First-principles data

## trigonal Ag2Cu7 [P-31m]
DFT (r2SCAN) results
E_form: 0.10 eV per atom

## cubic Pd2AgSb (110) [Fm-3m], 6.8 Å slab
DFT (r2SCAN) results
E_surf: 0.88 J/m^2

## hexagonal BaLaAu4 (11-20) [P6/mmm], 4.8 Å slab
DFT (r2SCAN) results
mean nearest-neighbour (NN) spacing: 3.064 Å
slab thickness between the outermost nuclei: 2.910 Å
minimum distance between any two atoms: 2.976 Å

## MoAl5 [P6322], Ge substituting for Al (site 2 of 3), 1 in 30
TM results
N(E) within ~0.4 eV of E_F: 0.206 states/eV per atom

## rhombohedral Ti4Mo3 [R-3m]
SevenNet-l3i5 (machine-learned potential) results
E_form: -0.16 eV per atom

## orthorhombic NbPd3Au5 [Imm2]
DFT (r2SCAN) results
V/N: 16.6 Å³ per atom

## orthorhombic WSSe [Pnma]
rev-vdW-DF2 results
remark: doubtful
conduction-band effective mass: 0.53 mₑ

## cubic ZrB12 (001) [Fm-3m], 3.7 Å slab
sX-LDA results
remark: doubtful: it includes the strain energy of another functional's geometry
E_surf: 4.18 J/m^2

## orthorhombic Ba2MgAs2 [Cmc2_1]
HSE12s results
calculated direct gap E_g,dir: 1.510 eV

## orthorhombic Sc2Pt4AlGe (010) [Amm2], 3.5 Å slab
r2SCAN+SOC results
remark: doubtful: it includes the strain energy of another functional's geometry
E_surf: 1.55 J/m^2

## beta-MgMoO4 [C2/m], P_Mg defect (site 1 of 2), with 25% phosphorus
PBEsol+SOC results
total magnetic moment per cell: 0.998 μ_B
largest single-atom μ_orb (magnitude): 0.057 μ_B

## Ba2Pt2Al [R-3m], (11-20) surface, 4.4 Å film
DFT (PBEsol) results
remark: doubtful
N(E) within ~0.2 eV of E_F: 0.683 states/eV per atom

## tetragonal Ta4CoSi (100) [I422], 9.2 Å slab
HISS+SOC results
work function: 3.44 eV

## trigonal Zr6Al2P [P31m], neutral Al_P defect, 54-atom cell, chemical potentials of the pure elements
DFT (LDA) results
remark: doubtful: it includes the strain energy of another functional's geometry
formation energy E_f: 3.16 eV

## tetragonal La5Ga2Sn [I4/mcm], neutral Ga_Sn defect, 32-atom host supercell
DFT (r2SCAN) results
N(E) within ~0.4 eV of E_F: 0.982 states/eV per atom

## Y2Sc2Cu4O4Te3Se [I4mm]
SCAN results
remark: doubtful: it includes the strain energy of another functional's geometry
E_form: -1.97 eV per atom